| Crystal | Space group | Case | experiment | Theory | Remark | Result |
|---|---|---|---|---|---|---|
| FeHf2In | #123 | - | - | PBEsol | - | R at 589 nm 56.18 %; RI at 589 nm 3.949; extinction coefficient at 589 nm 3.400; RI at 193 nm 1.145 |
| zinc oxide (ZnO) | #156 | - | ZnO (P63mc): refractive index 2.1 (at 450 nm) | r2SCAN | - | R at 589 nm 12.39 %; RI at 589 nm 2.033; extinction coefficient at 589 nm 0.290; RI at 193 nm 2.011; extinction coefficient at 193 nm 0.414 |
| O6Pb2RuTa | #123 | - | - | r2SCAN | - | R at 589 nm 24.92 %; RI at 589 nm 2.975; extinction coefficient at 589 nm 0.218; RI at 193 nm 2.122; extinction coefficient at 193 nm 1.836 |
| W2C | P-31m | -2% biaxial strain in the (11-20) plane | - | r2SCAN | - | R at 589 nm 51.60 %; RI at 589 nm 3.377; extinction coefficient at 589 nm 2.958; RI at 193 nm 2.170; extinction coefficient at 193 nm 2.261 |
| ordered Ta1.25Nb0.75MnIn | #107 | pressurized to 7.5 GPa | - | r2SCAN | - | R at 589 nm 58.51 %; RI at 589 nm 4.499; extinction coefficient at 589 nm 3.624; RI at 193 nm 1.381; extinction coefficient at 193 nm 2.759 |
| Au4ZnCdO8 | F-43m | - | - | r2SCAN | doubtful: the cells may be in different spin or electronic states, so their differences needn't come from the stated change | R at 589 nm 23.80 %; RI at 589 nm 2.717; extinction coefficient at 589 nm 0.667; RI at 193 nm 1.263; extinction coefficient at 193 nm 0.767 |
| Al3Au2Hf3Ir | #189 | pressurized to 12 GPa | - | r2SCAN | - | R at 589 nm 48.95 %; RI at 589 nm 3.263; extinction coefficient at 589 nm 2.719; RI at 193 nm 1.993; extinction coefficient at 193 nm 1.951 |
| AlAs3In2 | #63 | keeping the In2AlSb3 lattice | - | PBEsol | - | R at 589 nm 61.08 %; RI at 589 nm 3.811; extinction coefficient at 589 nm 4.003; RI at 193 nm 0.874; extinction coefficient at 193 nm 2.174 |
| Co3Nb2RuSi4 | #115 | pressurized to 15 GPa | - | r2SCAN | - | R at 589 nm 51.46 %; RI at 589 nm 4.296; extinction coefficient at 589 nm 2.712; RI at 193 nm 1.770; extinction coefficient at 193 nm 2.260 |
| IrSiTi | #62 | pressurized to 10 GPa | - | r2SCAN | - | R at 589 nm 51.74 %; RI at 589 nm 3.642; extinction coefficient at 589 nm 2.940; RI at 193 nm 1.973; extinction coefficient at 193 nm 2.182 |
| Al6NbTi | #67 | pressurized to 8 GPa | - | PBEsol | - | R at 589 nm 51.23 %; extinction coefficient at 589 nm 2.642; RI at 193 nm 1.204; extinction coefficient at 193 nm 3.241 |
| antiperovskite AlCYb3 | - | keeping the Yb3InC lattice | - | BEEF-vdW | - | R at 589 nm 42.12 %; RI at 589 nm 1.266; extinction coefficient at 589 nm 1.901; RI at 193 nm 0.657; extinction coefficient at 193 nm 1.052 |